First-principles data

AuCu4 [Immm] by EAM (force field) → shear modulus (Hill average) 52.03 GPa, Young's modulus (Hill average) 142.8 GPa, Poisson's ratio (Hill average) 0.373, longitudinal speed of sound in a polycrystal 4.648 km/s, transverse speed of sound in a polycrystal 2.095 km/s, elastic Debye temperature 301.9 K
SrCuZnGe2 [#129] by MACE-MPA-0 (machine-learned potential) → shear modulus (Hill average) 22.80 GPa, Young's modulus (Hill average) 60.60 GPa, elastic constant C11 97.88 GPa, elastic constant C12 27.16 GPa, elastic constant C13 45.54 GPa, elastic constant C33 102.1 GPa
CdBiO3 [#146] by hybrid DFT (HSE06) → shear modulus (Hill average) 37.53 GPa, Young's modulus (Hill average) 101.5 GPa, elastic constant C11 206.6 GPa, elastic constant C12 121.3 GPa, elastic constant C13 72.11 GPa, elastic constant C33 132.7 GPa
PdNiZnIn [#216] by MACE-MPA-0 (machine-learned potential) → shear modulus (Hill average) 20.87 GPa, Young's modulus (Hill average) 59.34 GPa, elastic constant C11 130.8 GPa, elastic constant C12 123.6 GPa, elastic constant C44 53.58 GPa, Poisson's ratio (Hill average) 0.421
BiSb3P4S4 [#1] by MACE-MPA-0+D3(BJ) (machine-learned potential) (remark: doubtful: it relaxed to a cell whose proportions differ from the given one's by over 8%) → shear modulus (Hill average) 13.36 GPa, Young's modulus (Hill average) 33.62 GPa, highest zone-centre vibration of the computed cell 415.5 cm⁻¹, Poisson's ratio (Hill average) 0.259
BaSrGa2F10 [C2] by SevenNet-l3i5 (machine-learned potential) → shear modulus (Hill average) 17.77 GPa, Young's modulus (Hill average) 48.79 GPa, highest zone-centre vibration of the computed cell 560.7 cm⁻¹, energy of mixing from SrGaF5 and BaGaF5 in the C2/c structure 3.402 meV/atom, Poisson's ratio (Hill average) 0.372, longitudinal speed of sound in a polycrystal 4.776 km/s
Gd2YZn6Al6 [#69] by MACE-MPA-0 (machine-learned potential) → shear modulus (Hill average) 50.36 GPa, Young's modulus (Hill average) 125.6 GPa, highest zone-centre vibration of the computed cell 279.6 cm⁻¹, energy of mixing from YZn2Al2 and GdZn2Al2 in the I4/mmm structure 0.226 meV/atom, Poisson's ratio (Hill average) 0.247, longitudinal speed of sound in a polycrystal 5.156 km/s
Pb4SSe2Te [C2/m] by DFT-PBEsol → shear modulus (Hill average) 28.63 GPa, Young's modulus (Hill average) 72.56 GPa, Poisson's ratio (Hill average) 0.267, longitudinal speed of sound in a polycrystal 3.306 km/s, transverse speed of sound in a polycrystal 1.863 km/s
CuIn [#123] by SevenNet-0 (machine-learned potential) (remark: doubtful: it relaxed to a cell whose proportions differ from the given one's by over 8%) → shear modulus (Hill average) 3.73 GPa, Young's modulus (Hill average) 11.03 GPa, elastic constant C11 80.48 GPa, elastic constant C12 78.83 GPa, elastic constant C13 77.63 GPa, elastic constant C33 88.43 GPa
RbSrCl3 [#127] by DFT (r2SCAN) → shear modulus (Hill average) 10.02 GPa, Young's modulus (Hill average) 26.24 GPa, elastic constant C11 29.66 GPa, elastic constant C12 20.85 GPa, elastic constant C13 11.68 GPa, elastic constant C33 63.35 GPa
KInCl3 [#148] by DFT-PBEsol → shear modulus (Hill average) 5.86 GPa, Young's modulus (Hill average) 15.92 GPa, elastic constant C11 32.09 GPa, elastic constant C12 18.41 GPa
Sc4Ir2Rh [#166] by PET-OMat-S (machine-learned potential) → shear modulus (Hill average) 41.27 GPa, Young's modulus (Hill average) 111.4 GPa, elastic constant C11 179.8 GPa, elastic constant C12 93.60 GPa, elastic constant C13 102.8 GPa, elastic constant C33 158.0 GPa
Mg6Zn2SeS5Te2 [Fmm2] by SevenNet-0 (machine-learned potential) → shear modulus (Hill average) 16.55 GPa, Young's modulus (Hill average) 44.35 GPa, highest zone-centre vibration of the computed cell 331.3 cm⁻¹, energy of mixing from Mg3ZnSe3Te and Mg3ZnS3Te in the Pmm2 structure 4.463 meV/atom, Poisson's ratio (Hill average) 0.340, longitudinal speed of sound in a polycrystal 4.635 km/s
CaV2B6 [#71] by MACE-MPA-0 (machine-learned potential) → shear modulus (Hill average) 163.8 GPa, Young's modulus (Hill average) 392.1 GPa, highest zone-centre vibration of the computed cell 777.4 cm⁻¹, Poisson's ratio (Hill average) 0.197, longitudinal speed of sound in a polycrystal 10.52 km/s, transverse speed of sound in a polycrystal 6.463 km/s
LiAgMoO4 [I-4] by DFT-PBEsol → shear modulus (Hill average) 10.08 GPa, Young's modulus (Hill average) 27.82 GPa, elastic constant C11 46.07 GPa, elastic constant C12 27.99 GPa, elastic constant C13 39.22 GPa
Sn3GeS4Se4 [#6] by rVV10 → shear modulus (Hill average) 18.20 GPa, Young's modulus (Hill average) 46.72 GPa, Poisson's ratio (Hill average) 0.283
MnAl4 [#87] by MACE-MPA-0 (machine-learned potential) → shear modulus (Hill average) 62.34 GPa, Young's modulus (Hill average) 151.8 GPa, elastic constant C11 158.1 GPa, elastic constant C12 44.47 GPa, elastic constant C13 60.83 GPa, elastic constant C33 159.6 GPa
Ti2PdGe2 [#127] by PET-OMAD-S (machine-learned potential) → shear modulus (Hill average) 64.35 GPa, Young's modulus (Hill average) 167.1 GPa, elastic constant C11 222.1 GPa, elastic constant C12 107.6 GPa, elastic constant C13 111.1 GPa, elastic constant C33 156.8 GPa
Ca2ScAl2Se6 [#5] by PET-MAD-S 1.6 (machine-learned potential) → shear modulus (Hill average) 34.80 GPa, Young's modulus (Hill average) 85.57 GPa, highest zone-centre vibration of the computed cell 325.2 cm⁻¹, energy of mixing from Ca2Sc3Se6 and Ca2Al3Se6 in the C2/m structure 7.339 meV/atom, Poisson's ratio (Hill average) 0.230, longitudinal speed of sound in a polycrystal 4.884 km/s
SrMg2PtGa [#107] by SevenNet-0 (machine-learned potential) → shear modulus (Hill average) 11.50 GPa, Young's modulus (Hill average) 31.48 GPa, elastic constant C11 53.63 GPa, elastic constant C12 27.76 GPa, elastic constant C13 35.68 GPa, elastic constant C33 56.02 GPa
K2NaGaI4 [#10] by DFT-PBEsol → shear modulus (Hill average) 7.40 GPa, Young's modulus (Hill average) 19.14 GPa, Poisson's ratio (Hill average) 0.293
Cd4FeOSe4 [I-4] by CHGNet 0.3.0 (machine-learned potential) → shear modulus (Hill average) 9.25 GPa, Young's modulus (Hill average) 26.14 GPa, elastic constant C11 58.66 GPa, elastic constant C12 43.40 GPa, elastic constant C13 47.12 GPa, elastic constant C33 60.62 GPa
AuGaSe2 [#121] by PET-OMAD-S (machine-learned potential) → shear modulus (Hill average) 8.51 GPa, Young's modulus (Hill average) 23.32 GPa, elastic constant C11 53.95 GPa, elastic constant C12 44.68 GPa, elastic constant C13 11.90 GPa, elastic constant C33 40.73 GPa
Fe2Co5Pt [#160] by EAM (force field) → shear modulus (Hill average) 48.91 GPa, Young's modulus (Hill average) 133.5 GPa, elastic constant C11 255.2 GPa, elastic constant C12 128.1 GPa, elastic constant C13 104.9 GPa, elastic constant C33 288.5 GPa
LuTlPo2 [R-3m] by optB88-vdW → shear modulus (Hill average) 19.60 GPa, Young's modulus (Hill average) 49.09 GPa, elastic constant C11 59.39 GPa, elastic constant C12 16.27 GPa, elastic constant C13 23.34 GPa
Mg4NbRh5 [#123] by PET-OMAD-S (machine-learned potential) → shear modulus (Hill average) 47.18 GPa, Young's modulus (Hill average) 125.8 GPa, elastic constant C11 148.1 GPa, elastic constant C12 119.3 GPa, elastic constant C13 104.1 GPa, elastic constant C33 185.2 GPa
Na4H4ClF7 [#8] by PET-MAD-S 1.6+D3(BJ) (machine-learned potential) → shear modulus (Hill average) 12.39 GPa, Young's modulus (Hill average) 32.94 GPa, highest zone-centre vibration of the computed cell 2315 cm⁻¹, energy of mixing from NaHF2 and NaHCl2 in the Pnnm structure 19.84 meV/atom, Poisson's ratio (Hill average) 0.329, longitudinal speed of sound in a polycrystal 4.564 km/s
Mg4La3 [#139] by MACE-MPA-0 (machine-learned potential) → shear modulus (Hill average) 15.79 GPa, Young's modulus (Hill average) 40.20 GPa, elastic constant C11 44.57 GPa, elastic constant C12 17.94 GPa, elastic constant C13 25.96 GPa, elastic constant C33 36.84 GPa
Cd2Ge2PAs3 [C2] by PET-MAD-S 1.6+D3(BJ) (machine-learned potential) → shear modulus (Hill average) 30.02 GPa, Young's modulus (Hill average) 78.22 GPa, highest zone-centre vibration of the computed cell 355.2 cm⁻¹, Poisson's ratio (Hill average) 0.303, longitudinal speed of sound in a polycrystal 4.440 km/s, transverse speed of sound in a polycrystal 2.361 km/s
BaLaNiO4 [#63] by PET-OMAD-S (machine-learned potential) → shear modulus (Hill average) 49.84 GPa, Young's modulus (Hill average) 132.2 GPa, highest zone-centre vibration of the computed cell 534.1 cm⁻¹, Poisson's ratio (Hill average) 0.327, longitudinal speed of sound in a polycrystal 5.274 km/s, transverse speed of sound in a polycrystal 2.676 km/s
Ga3AlN3P [#160] by DFT-PBEsol → shear modulus (Hill average) 81.79 GPa, Young's modulus (Hill average) 207.4 GPa, elastic constant C11 280.5 GPa, elastic constant C12 95.80 GPa, elastic constant C13 73.29 GPa
Pd3NiSi4 [#6] by PET-OMat-S (machine-learned potential) → shear modulus (Hill average) 54.95 GPa, Young's modulus (Hill average) 146.6 GPa, highest zone-centre vibration of the computed cell 388.1 cm⁻¹, Poisson's ratio (Hill average) 0.334, longitudinal speed of sound in a polycrystal 5.568 km/s, transverse speed of sound in a polycrystal 2.782 km/s